[DFT (r2SCAN)] amorphous InGaZnO4 (cooled at 3 K/ps), O atom (bonded to 2 In and 1 Zn; 2.51 Å from the defect) at an O vacancy holding two H (charge +2; as one H on metal and a hydroxyl; the missing O was bonded to 2 In and 1 Zn; nearest metals In at 2.1 Å, Zn at 2.1 Å, In at 2.2 Å, Ga at 2.9 Å and Zn at 3.4 Å) (remark: not checked against measurements; a learned potential made the glass; without the cell's charged background, about 0.2 eV higher per unit of positive charge; with the core hole its sign may differ): initial-state chemical shift of the O 1s binding energy from its mean in the defect-free film = -0.06 eV, initial-state oxygen 1s core-electron binding energy minus that of the same atom without the defect = 0.08 eV
[DFT (r2SCAN)] a-InGaZnO (In:Ga:Zn = 3:1:1), O atom (bonded to 4 In; 2.92 Å from the defect) at interstitial H (charge -1; as a hydroxyl; nearest metals Zn at 2.5 Å, Ga at 2.5 Å, Zn at 2.5 Å, In at 2.6 Å and In at 2.8 Å) (remark: not checked against measurements; a learned potential made the glass; it may ionize in a larger cell; metals trap two of the electrons, and in HSE06 such forms are almost never as stable as charge +1; includes a lasting rearrangement of the glass; without the cell's charged background, about 0.2 eV higher per unit of positive charge; with the core hole its sign may differ): initial-state chemical shift of the O 1s binding energy from its mean in the defect-free film = 0.27 eV, initial-state oxygen 1s core-electron binding energy minus that of the same atom without the defect = 0.42 eV
[DFT (r2SCAN)] a-InGaZnO (In:Ga:Zn = 4:2:3), O atom (bonded to 1 In and 2 Zn; 3.52 Å from the defect) at an O vacancy holding one H (charge +1; as H on metal; the missing O was bonded to 3 In; nearest metals In at 2.0 Å, In at 2.2 Å, In at 2.2 Å, Ga at 3.0 Å and Zn at 3.1 Å) (remark: not checked against measurements; a learned potential made the glass; without the cell's charged background, about 0.2 eV higher per unit of positive charge; with the core hole its sign may differ): initial-state chemical shift of the O 1s binding energy from its mean in the defect-free film = -0.11 eV, initial-state oxygen 1s core-electron binding energy minus that of the same atom without the defect = 0.08 eV
[DFT (r2SCAN)] amorphous In-Ga-Zn oxide (In:Ga:Zn = 2:3:1), O atom (bonded to 2 In and 2 Ga; 3.99 Å from the defect) at interstitial H (charge -1; as H on metal; nearest metals Ga at 1.8 Å, In at 2.0 Å, Ga at 2.8 Å, Ga at 3.0 Å and Ga at 3.2 Å) (remark: not checked against measurements; a learned potential made the glass; usually not the lowest form at this charge; without the cell's charged background, about 0.2 eV higher per unit of positive charge; with the core hole its sign may differ): initial-state chemical shift of the O 1s binding energy from its mean in the defect-free film = 0.12 eV, initial-state oxygen 1s core-electron binding energy minus that of the same atom without the defect = -0.09 eV
[DFT (r2SCAN)] a-InGaZnO (In:Ga:Zn = 1:3:2), O atom (bonded to 1 In and 3 Zn; 3.20 Å from the defect) at an O vacancy holding one H (charge -1; as H on metal; the missing O was bonded to 1 Ga and 3 Zn; nearest metals Ga at 1.6 Å, Zn at 1.6 Å, Ga at 2.0 Å, Ga at 3.2 Å and Ga at 3.3 Å) (remark: not checked against measurements; a learned potential made the glass; it may ionize in a larger cell; metals trap two of the electrons, and in HSE06 such forms are almost never as stable as charge +1; without the cell's charged background, about 0.2 eV higher per unit of positive charge; with the core hole its sign may differ): initial-state chemical shift of the O 1s binding energy from its mean in the defect-free film = -0.52 eV, initial-state oxygen 1s core-electron binding energy minus that of the same atom without the defect = 0.20 eV
[DFT (r2SCAN)] a-InGaZnO (In:Ga:Zn = 2:2:1), O atom (bonded to 1 In and 2 Ga; 2.58 Å from the defect) at interstitial H (charge -1; as H on metal; nearest metals In at 1.9 Å, In at 2.0 Å, Ga at 2.6 Å, Ga at 3.1 Å and In at 3.1 Å) (remark: not checked against measurements; a learned potential made the glass; usually not the lowest form at this charge; without the cell's charged background, about 0.2 eV higher per unit of positive charge; with the core hole its sign may differ): initial-state chemical shift of the O 1s binding energy from its mean in the defect-free film = 0.06 eV, initial-state oxygen 1s core-electron binding energy minus that of the same atom without the defect = -0.28 eV
[DFT (r2SCAN)] a-InGaZnO (In:Ga:Zn = 2:1:1), O atom (bonded to 2 In, 1 Ga and 1 Zn; 2.83 Å from the defect) at interstitial H (charge -1; as H on metal; nearest metals In at 1.8 Å, Ga at 2.6 Å, Zn at 2.7 Å, Zn at 2.7 Å and In at 2.7 Å) (remark: not checked against measurements; a learned potential made the glass; usually not the lowest form at this charge; includes a lasting rearrangement of the glass; without the cell's charged background, about 0.2 eV higher per unit of positive charge; with the core hole its sign may differ): initial-state chemical shift of the O 1s binding energy from its mean in the defect-free film = 0.00 eV, initial-state oxygen 1s core-electron binding energy minus that of the same atom without the defect = -0.14 eV
[DFT (r2SCAN)] a-InGaZnO (In:Ga:Zn = 3:1:2), O atom (bonded to 2 In and 1 Zn; 3.90 Å from the defect) at an O vacancy (charge +2; the missing O was bonded to 1 In, 2 Ga and 1 Zn; nearest metals Zn at 2.0 Å, In at 2.1 Å, Ga at 2.2 Å, Ga at 2.3 Å and In at 3.7 Å) (remark: not checked against measurements; a learned potential made the glass; includes a lasting rearrangement of the glass; without the cell's charged background, about 0.2 eV higher per unit of positive charge; with the core hole its sign may differ): initial-state chemical shift of the O 1s binding energy from its mean in the defect-free film = -0.27 eV, initial-state oxygen 1s core-electron binding energy minus that of the same atom without the defect = 0.10 eV
[DFT (r2SCAN)] amorphous ternary oxide containing indium and gallium in a mole ratio of 1 to 1, O atom (of a hydroxyl; neighbours Ga at 1.89 Å (which has 4 O), In at 2.28 Å (6 O); H at 0.971 Å; 0.97 Å from the defect) at an O vacancy holding two H (charge +2; as one H on metal and a hydroxyl; the missing O was bonded to 1 In and 2 Ga; nearest metals Ga at 1.8 Å, Ga at 1.9 Å, In at 2.4 Å, Ga at 3.4 Å and In at 3.8 Å) (remark: not checked against measurements; a learned potential made the glass; without the cell's charged background, about 0.2 eV higher per unit of positive charge; with the core hole its sign may differ): initial-state chemical shift of the O 1s binding energy from its mean in the defect-free film = 0.59 eV, initial-state oxygen 1s core-electron binding energy minus that of the same atom without the defect = 0.40 eV
[DFT (r2SCAN)] amorphous In-Ga-Zn oxide (In:Ga:Zn = 4:1:1), O atom (bonded to 3 In; 2.92 Å from the defect) at interstitial H (charge -1; as H on metal; nearest metals Zn at 1.7 Å, In at 2.1 Å, Ga at 2.2 Å, In at 3.2 Å and In at 3.7 Å) (remark: not checked against measurements; a learned potential made the glass; usually not the lowest form at this charge; includes a lasting rearrangement of the glass; without the cell's charged background, about 0.2 eV higher per unit of positive charge; with the core hole its sign may differ): initial-state chemical shift of the O 1s binding energy from its mean in the defect-free film = 0.10 eV, initial-state oxygen 1s core-electron binding energy minus that of the same atom without the defect = 0.22 eV
[DFT (r2SCAN)] amorphous ternary oxide containing indium and zinc in a mole ratio of 1 to 3, O atom (bonded to 1 In and 3 Zn; 2.82 Å from the defect) at an O vacancy holding two H (charge +2; as one H on metal and a hydroxyl; the missing O was bonded to 1 In and 3 Zn; nearest metals Zn at 2.0 Å, Zn at 2.3 Å, Zn at 2.4 Å, In at 2.4 Å and Zn at 3.2 Å) (remark: not checked against measurements; a learned potential made the glass; without the cell's charged background, about 0.2 eV higher per unit of positive charge; with the core hole its sign may differ): initial-state chemical shift of the O 1s binding energy from its mean in the defect-free film = 0.20 eV, initial-state oxygen 1s core-electron binding energy minus that of the same atom without the defect = 0.17 eV
[DFT (r2SCAN)] amorphous Ga2O3, O atom (bonded to 4 Ga; 3.19 Å from the defect) at interstitial H (charge +1; as a hydroxyl; nearest metals Ga at 2.2 Å, Ga at 2.3 Å, Ga at 2.6 Å, Ga at 2.9 Å and Ga at 2.9 Å) (remark: not checked against measurements; a learned potential made the glass; includes a lasting rearrangement of the glass; without the cell's charged background, about 0.2 eV higher per unit of positive charge; with the core hole its sign may differ): initial-state chemical shift of the O 1s binding energy from its mean in the defect-free film = 0.50 eV, initial-state oxygen 1s core-electron binding energy minus that of the same atom without the defect = 0.20 eV
[DFT (r2SCAN)] amorphous ternary oxide containing gallium and zinc in a mole ratio of 1 to 2, O atom (bonded to 4 Zn; 3.02 Å from the defect) at an O vacancy holding one H (charge -1; as H on metal; the missing O was bonded to 4 Zn; nearest metals Zn at 1.6 Å, Zn at 1.8 Å, Zn at 1.9 Å, Zn at 2.1 Å and Zn at 2.9 Å) (remark: not checked against measurements; a learned potential made the glass; it may ionize in a larger cell; metals trap two of the electrons, and in HSE06 such forms are almost never as stable as charge +1; without the cell's charged background, about 0.2 eV higher per unit of positive charge; with the core hole its sign may differ): initial-state chemical shift of the O 1s binding energy from its mean in the defect-free film = -0.44 eV, initial-state oxygen 1s core-electron binding energy minus that of the same atom without the defect = -0.11 eV
[DFT (r2SCAN)] amorphous In-Ga oxide (In:Ga = 1:2), O atom (bonded to 3 Ga; 3.17 Å from the defect) at interstitial H (charge -1; as a hydroxyl; nearest metals In at 2.6 Å, In at 2.8 Å, Ga at 2.9 Å, Ga at 3.0 Å and Ga at 3.4 Å) (remark: not checked against measurements; a learned potential made the glass; metals trap two of the electrons, and in HSE06 such forms are almost never as stable as charge +1; without the cell's charged background, about 0.2 eV higher per unit of positive charge; with the core hole its sign may differ): initial-state chemical shift of the O 1s binding energy from its mean in the defect-free film = -0.21 eV, initial-state oxygen 1s core-electron binding energy minus that of the same atom without the defect = -0.03 eV
[DFT (r2SCAN)] amorphous In-Ga-Zn oxide (In:Ga:Zn = 1:1:4), O atom (bonded to 1 In, 1 Ga and 2 Zn; 2.88 Å from the defect) at an O vacancy holding two H (charge 0; as two H on metals; the missing O was bonded to 4 Zn; nearest metals Zn at 1.9 Å, Zn at 2.0 Å, Zn at 2.1 Å, Zn at 2.1 Å and Zn at 3.7 Å) (remark: not checked against measurements; a learned potential made the glass; includes a lasting rearrangement of the glass; with the core hole its sign may differ): initial-state chemical shift of the O 1s binding energy from its mean in the defect-free film = 0.29 eV, initial-state oxygen 1s core-electron binding energy minus that of the same atom without the defect = -0.09 eV
[DFT (r2SCAN)] amorphous In-Ga-Zn oxide (In:Ga:Zn = 1:3:6), O atom (bonded to 1 In and 3 Zn; 2.73 Å from the defect) at an O vacancy holding one H (charge -1; as H on metal; the missing O was bonded to 1 Ga and 3 Zn; nearest metals Zn at 1.4 Å, Zn at 1.4 Å, Zn at 1.6 Å, Zn at 3.4 Å and Zn at 3.4 Å) (remark: not checked against measurements; a learned potential made the glass; metals trap two of the electrons, and in HSE06 such forms are almost never as stable as charge +1; without the cell's charged background, about 0.2 eV higher per unit of positive charge; with the core hole its sign may differ): initial-state chemical shift of the O 1s binding energy from its mean in the defect-free film = -0.16 eV, initial-state oxygen 1s core-electron binding energy minus that of the same atom without the defect = 0.10 eV
[DFT (r2SCAN)] amorphous ternary oxide containing gallium and zinc in a mole ratio of 1 to 5, O atom (bonded to 3 Zn; 3.54 Å from the defect) at interstitial H (charge +1; as a hydroxyl; nearest metals Ga at 2.3 Å, Zn at 2.6 Å, Ga at 2.7 Å, Zn at 2.9 Å and Zn at 3.1 Å) (remark: not checked against measurements; a learned potential made the glass; without the cell's charged background, about 0.2 eV higher per unit of positive charge; with the core hole its sign may differ): initial-state chemical shift of the O 1s binding energy from its mean in the defect-free film = -0.99 eV, initial-state oxygen 1s core-electron binding energy minus that of the same atom without the defect = 0.07 eV
[DFT (r2SCAN)] amorphous In-Ga-Zn oxide (In:Ga:Zn = 5:1:6), O atom (bonded to 2 In, 1 Ga and 1 Zn; to 1 In, 1 Ga and 1 Zn without the defect; 2.73 Å from the defect) at an O vacancy holding one H (charge -1; as H on metal; the missing O was bonded to 1 In, 1 Ga and 2 Zn; nearest metals Zn at 2.0 Å, In at 2.1 Å, Zn at 2.3 Å, Ga at 2.4 Å and Zn at 2.9 Å) (remark: not checked against measurements; a learned potential made the glass; it may ionize in a larger cell; metals trap two of the electrons, and in HSE06 such forms are almost never as stable as charge +1; without the cell's charged background, about 0.2 eV higher per unit of positive charge; with the core hole its sign may differ): initial-state chemical shift of the O 1s binding energy from its mean in the defect-free film = -0.10 eV, initial-state oxygen 1s core-electron binding energy minus that of the same atom without the defect = 0.10 eV
[DFT (r2SCAN)] amorphous ternary oxide containing gallium and zinc in a mole ratio of 1 to 1, O atom (bonded to 1 Ga and 3 Zn; to 4 Zn without the defect; 3.63 Å from the defect) at an O vacancy holding one H (charge +1; as H on metal; the missing O was bonded to 1 Ga and 3 Zn; nearest metals Zn at 1.7 Å, Zn at 1.8 Å, Zn at 2.6 Å, Ga at 3.2 Å and Ga at 3.2 Å) (remark: not checked against measurements; a learned potential made the glass; includes a lasting rearrangement of the glass; without the cell's charged background, about 0.2 eV higher per unit of positive charge; with the core hole its sign may differ): initial-state chemical shift of the O 1s binding energy from its mean in the defect-free film = -0.26 eV, initial-state oxygen 1s core-electron binding energy minus that of the same atom without the defect = -0.04 eV
[DFT (r2SCAN)] amorphous In-Ga-Zn oxide (In:Ga:Zn = 2:1:2), O atom (bonded to 2 In and 1 Zn; 3.09 Å from the defect) at an O vacancy (charge 0; the missing O was bonded to 1 In and 3 Zn; nearest metals Zn at 1.5 Å, Zn at 1.6 Å, In at 2.0 Å, Zn at 3.1 Å and Ga at 3.6 Å) (remark: not checked against measurements; a learned potential made the glass; with the core hole its sign may differ): initial-state chemical shift of the O 1s binding energy from its mean in the defect-free film = -0.38 eV, initial-state oxygen 1s core-electron binding energy minus that of the same atom without the defect = -0.17 eV
[DFT (r2SCAN)] amorphous In-Ga-Zn oxide (In:Ga:Zn = 1:1:2), O atom (bonded to 1 In and 2 Ga; 2.79 Å from the defect) at interstitial H (charge +1; as a hydroxyl; nearest metals Zn at 2.3 Å, Ga at 2.4 Å, Ga at 2.7 Å, Zn at 2.9 Å and Zn at 3.1 Å) (remark: not checked against measurements; a learned potential made the glass; includes a lasting rearrangement of the glass; without the cell's charged background, about 0.2 eV higher per unit of positive charge; with the core hole its sign may differ): initial-state chemical shift of the O 1s binding energy from its mean in the defect-free film = 0.83 eV, initial-state oxygen 1s core-electron binding energy minus that of the same atom without the defect = 0.05 eV
[DFT (r2SCAN)] amorphous ternary oxide containing indium and zinc in a mole ratio of 1 to 1, O atom (of a hydroxyl; neighbours Zn at 2.04 Å (which has 4 O), Zn at 2.05 Å (4 O), In at 2.24 Å (6 O); H at 0.970 Å; 0.97 Å from the defect) at interstitial H (charge +1; as a hydroxyl; nearest metals Zn at 2.5 Å, Zn at 2.5 Å, In at 2.8 Å, In at 2.9 Å and In at 3.1 Å) (remark: not checked against measurements; a learned potential made the glass; without the cell's charged background, about 0.2 eV higher per unit of positive charge; with the core hole its sign may differ): initial-state chemical shift of the O 1s binding energy from its mean in the defect-free film = 1.16 eV, initial-state oxygen 1s core-electron binding energy minus that of the same atom without the defect = 1.24 eV
[DFT (r2SCAN)] a-InGaZnO (In:Ga:Zn = 3:2:1), O atom (of a hydroxyl; neighbours In at 2.07 Å (which has 5 O), In at 2.14 Å (6 O); H at 0.976 Å; 0.98 Å from the defect) at interstitial H (charge +1; as a hydroxyl; nearest metals In at 2.6 Å, Ga at 2.6 Å, In at 2.8 Å, In at 3.1 Å and In at 3.1 Å) (remark: not checked against measurements; a learned potential made the glass; includes a lasting rearrangement of the glass; without the cell's charged background, about 0.2 eV higher per unit of positive charge; with the core hole its sign may differ): initial-state chemical shift of the O 1s binding energy from its mean in the defect-free film = 0.37 eV, initial-state oxygen 1s core-electron binding energy minus that of the same atom without the defect = -0.30 eV
[DFT (r2SCAN)] amorphous In-Ga-Zn oxide (In:Ga:Zn = 10:1:1), O atom (bonded to 2 In, 1 Ga and 1 Zn; 3.18 Å from the defect) at interstitial H (charge -1; as H on metal; nearest metals In at 1.8 Å, In at 2.0 Å, Ga at 3.2 Å, In at 3.3 Å and Zn at 3.5 Å) (remark: not checked against measurements; a learned potential made the glass; usually not the lowest form at this charge; without the cell's charged background, about 0.2 eV higher per unit of positive charge; with the core hole its sign may differ): initial-state chemical shift of the O 1s binding energy from its mean in the defect-free film = -0.17 eV, initial-state oxygen 1s core-electron binding energy minus that of the same atom without the defect = 0.06 eV